Calculated properties

Formula; Symmetry; Functional; Calculated E_gap [eV]
AcN2; C2/c; HSE06 hybrid DFT; 0.00